First-principles data

Formula, System, Method, Remark, Nuclear stopping cross section (at 200 eV) [eV Å²], Nuclear stopping cross section (at 600 eV) [eV Å²], Nuclear stopping cross section (at 2000 eV) [eV Å²], Nuclear stopping cross section (at 6000 eV) [eV Å²]
single gas-phase pair of neutral Lu atoms, "lowest electronic state found, classical scattering by the repulsive part of the potential, Lu striking Lu at rest, by laboratory energy", scalar-relativistic r2SCAN, not checked against measurements, 503, 1010, 2050, 3660